DFT results

Compound, Symmetry, Case, Method, Remark, Core-level O 1s binding-energy shift (relative to the same site in the perfect crystal) [eV], Core-level O 1s binding-energy shift (relative to the mean over O's sites in the perfect crystal) [eV]
monoclinic HfO2, P21/c, "Sc on Hf's site next to Sc on Hf's site, charge 0, atom: O with 1 O at 1.49 Å, 2 Hf at 2.20 Å and 1 Sc at 2.26 Å, 2.3 Å from the defect", PBEsol ΔSCF on r2SCAN geometries, "such values missed their lab check; less sure, as charge may have moved towards the hole", 2.68, 2.44